{"compound": "In5Pt11", "space_group": "P2/m, no. 10", "system": "neutral vacant platinum site (site 3 of 7), 32-atom supercell", "method": "HSE06", "N(E) within ~0.4 eV of E_F [states/eV per atom]": 0.315}
{"compound": "Hf4Se", "system": "(100) film, roughly 8 angstroms thick", "method": "PBEsol", "lattice parameter along the a axis [Å]": 4.119, "b-axis lattice constant [Å]": 6.077, "mean distance to the closest neighbouring atom [Å]": 2.915, "vertical distance between the top and bottom atoms [Å]": 6.045}